Simulation summary

Crystal; Case; Theory; Remark; Result
alpha-alumina; silver dopant on an aluminum site (AgAl), charge state -2, off-center Ag, free-carrier scattering neglected, defect concentration 1×10²⁰ cm⁻³; r2SCAN + T-matrix and Boltzmann transport; "this method missed its lab check on dopants that give free carriers; the defect's scattering is probably a little low; may not be converged in the phonon mesh"; "lattice thermal conductivity perpendicular to the c axis at 300 K 25.6 W/(m K); phonon thermal conductivity parallel to the c-axis at T = 300 K 26.6 W/(m K)"
amorphous InGaZnO₄ generated with a cooling rate of 270 K/ps; "In atom (with a share of the trapped electrons; neighbours O at 2.12, 2.17, 2.24 and 2.29 Å; nearest metal Zn at 2.60 Å; 1.85 Å from the defect) at an O vacancy (charge 0; the missing O was bonded to 2 In, 1 Ga and 1 Zn; nearest metals Zn at 1.8 Å, In at 1.9 Å, In at 2.7 Å, Ga at 3.3 Å and Ga at 3.5 Å)"; LAK ΔSCF on r2SCAN geometries; "not checked against measurements; a learned potential made the glass; includes a lasting rearrangement of the glass"; EB(In 3d) − ⟨EB(In 3d, defect-free film)⟩ -0.75 eV
interstitial H in a stack of monoclinic HfO₂(010) between TiN(001) electrodes with 7.5 extra O per nm²; interface 1, 2.1 Å from the electrode's surface plane, 9.4×10¹³ /cm²; r2SCAN; "one site in one model; not checked against measurements"; E_f at the electrode's EF (H₂ molecule reference) -0.40 eV
H abstraction from adsorbed AlH₂(N(CH₃)₃), giving AlH(N(CH₃)₃)* + H*, on Cu(111); -; rev-vdW-DF2; this method missed its lab check; reaction barrier measured from the adsorbed reactant 0.13 eV